MoTmO4Cl in C2/m, #12; r²SCAN; electron effective mass 1.60 mₑ
C14H12BBrN2O2 in C2/m, #12; r²SCAN+rVV10; electron effective mass 21.00 mₑ